First-principles data

Ti4Co7Ge6 [Im-3m], Al substituting for Ge, 1 in 12
functional: PBEsol
density of states N(E) averaged over approximately E_F ± 0.4 eV: 0.707 states/eV per atom

MnCu4ZnAl2 [P4/mmm, No. 123]
functional: EV93
density of states N(E) averaged over approximately E_F ± 0.4 eV: 0.364 states/eV per atom
spin polarization near E_F: -18.24 %
maximum atom-resolved spin moment: 3.281 μB

Zr4NbC4 [I4/m, No. 87], substitutional hafnium impurity at the zirconium site, 1 of 16 replaced
functional: N12
density of states N(E) averaged over approximately E_F ± 0.4 eV: 0.416 states/eV per atom

Hf4ZnN2S [P-6m2, No. 187], neutral interstitial nitrogen, 32-atom supercell
functional: r2SCAN
density of states N(E) averaged over approximately E_F ± 0.4 eV: 0.273 states/eV per atom

Sr2Mg4Sn3Bi [P-4m2, No. 115], neutral vacancy on the magnesium sublattice (site 2 of 3), 30-atom supercell
functional: HSE06
remark: doubtful
density of states N(E) averaged over approximately E_F ± 0.4 eV: 0.243 states/eV per atom

Sr2TiPd3As4 [P-4m2, No. 115], neutral palladium-on-titanium antisite defect, 40-atom supercell
functional: HSE06
density of states N(E) averaged over approximately E_F ± 0.4 eV: 0.299 states/eV per atom

Hf2NbVN4 [Cm, No. 8], neutral vacancy on the vanadium sublattice, 32-atom supercell
functional: PBEsol
density of states N(E) averaged over approximately E_F ± 0.4 eV: 0.287 states/eV per atom

Pu2Ir3Rh3B4 [P6/mmm, No. 191], substitutional yttrium impurity at the plutonium site (next to 6 B, 2 Pu and 12 Rh), 1 of 4 replaced
functional: BEEF-vdW
density of states N(E) averaged over approximately E_F ± 0.4 eV: 0.965 states/eV per atom
spin polarization near E_F: 60.51 %
total spin magnetic moment of the cell: 14.85 μB
maximum atom-resolved spin moment: 5.095 μB

Nb8Pd [I4/mmm, No. 139], neutral hydrogen at an interstitial site, 27-atom supercell
functional: N12
density of states N(E) averaged over approximately E_F ± 0.4 eV: 0.914 states/eV per atom

Ti2Pt9In [P4/mmm, No. 123], substitutional molybdenum impurity at the titanium site, 1 of 4 replaced
functional: PBEsol
density of states N(E) averaged over approximately E_F ± 0.4 eV: 0.553 states/eV per atom
spin polarization near E_F: 5.15 %
total spin magnetic moment of the cell: 0.558 μB
maximum atom-resolved spin moment: 0.368 μB

TiNiCu4Al2 [Pmmm, No. 47]
functional: LDA
density of states N(E) averaged over approximately E_F ± 0.4 eV: 0.587 states/eV per atom

RhPtGa4 [P4/mmm], Al substituting for Ga, 1 in 16
functional: LDA
density of states N(E) averaged over approximately E_F ± 0.4 eV: 0.447 states/eV per atom

Zr10Ti2PdIn3 [Pmm2], close pair
functional: HSEsol
density of states N(E) averaged over approximately E_F ± 0.4 eV: 0.847 states/eV per atom

Ca6Ag16N [Im-3m, No. 229], neutral interstitial calcium, 46-atom supercell
functional: r²SCAN+D4
density of states N(E) averaged over approximately E_F ± 0.4 eV: 0.357 states/eV per atom

HfZr2Ti3N6 [P2/m, No. 10], neutral vacancy on the titanium sublattice (site 1 of 2), 24-atom supercell
functional: HSE06
density of states N(E) averaged over approximately E_F ± 0.4 eV: 0.270 states/eV per atom

Cr3Si-type Nb3Si
functional: vdW-DF3-opt1
density of states N(E) averaged over approximately E_F ± 0.4 eV: 1.097 states/eV per atom